r2SCAN+rVV10 run on Ge₂S₃ (R-3m) finished: electronic DOS in a window of about ±0.2 eV centered on the Fermi energy = 0.296 states/eV per atom
PBEsol run on CuZnAs (P6₃mc), biaxially strained by +2.4% in the (11-20) plane finished: electronic DOS in a window of about ±0.2 eV centered on the Fermi energy = 0.118 states/eV per atom, elastic strain energy = 6.110 meV atom⁻¹, average in-plane normal stress (+ tensile, − compressive) = 2.318 GPa
optB86b-vdW run on Ta₄InGeN₂ (P-6m2), cell parameters taken from V₄InGeN₂ finished: electronic DOS in a window of about ±0.2 eV centered on the Fermi energy = 0.380 states/eV per atom
HSE06 run on RuSi (P21/c) finished: electronic DOS in a window of about ±0.2 eV centered on the Fermi energy = 0.211 states/eV per atom
PBEsol+SOC run on ErPtSb (F-43m) finished: electronic DOS in a window of about ±0.2 eV centered on the Fermi energy = 2.425 states/eV per atom, largest on-site spin moment = 2.495 μ_B, largest magnitude of the atomic orbital moment μL = 3.296 μ_B
LDA run on ZnMoN₂ (P6₃mc), ε_biax = +3% in the (10-10) plane, all other strains zero finished: electronic DOS in a window of about ±0.2 eV centered on the Fermi energy = 0.052 states/eV per atom
LDA run on TaSi4C5 (P3m1) finished: electronic DOS in a window of about ±0.2 eV centered on the Fermi energy = 0.286 states/eV per atom
HSEsol+SOC run on BaCu₂Sn₂ (C2/m) finished: electronic DOS in a window of about ±0.2 eV centered on the Fermi energy = 0.347 states/eV per atom
HSE06 run on ZnSc₂Hf (P4/mmm) finished: electronic DOS in a window of about ±0.2 eV centered on the Fermi energy = 0.640 states/eV per atom, average Fermi velocity = 3.051 10⁵ m/s
HSEsol run on YO₂ (P-1) finished: electronic DOS in a window of about ±0.2 eV centered on the Fermi energy = 0.172 states/eV per atom
r2SCAN+rVV10 run on AgSn₂Te₃ (Immm), +2% uniaxial deformation along [010] finished: electronic DOS in a window of about ±0.2 eV centered on the Fermi energy = 0.375 states/eV per atom
SOGGA11 run on TiPtPd₂ (Cmcm), cell parameters taken from TiPtNi₂ finished: electronic DOS in a window of about ±0.2 eV centered on the Fermi energy = 0.335 states/eV per atom
r2SCAN+rVV10 run on InBNP (Pmc2₁) finished: electronic DOS in a window of about ±0.2 eV centered on the Fermi energy = 0.067 states/eV per atom
PBEsol+SOC run on Co4Al3Ge (P4/mmm), -3% biaxial strain in the (001) plane finished: electronic DOS in a window of about ±0.2 eV centered on the Fermi energy = 0.557 states/eV per atom, largest on-site spin moment = 0.326 μ_B, largest magnitude of the atomic orbital moment μL = 0.009 μ_B
PBEsol run on Ta₄AgPd₅ (Cmmm) finished: electronic DOS in a window of about ±0.2 eV centered on the Fermi energy = 0.616 states/eV per atom, G_VRH = 77.75 GPa, VRH Young's modulus = 207.2 GPa, ν_VRH = 0.333, speed of sound (longitudinal, polycrystalline) = 4.646 km/s, polycrystalline transverse sound velocity = 2.327 km/s
SCAN run on Co₂FePb (Fm-3m) finished: electronic DOS in a window of about ±0.2 eV centered on the Fermi energy = 0.164 states/eV per atom, average Fermi velocity = 9.761 10⁵ m/s, spin polarisation near the Fermi level = 87.52 %, largest on-site spin moment = 3.146 μ_B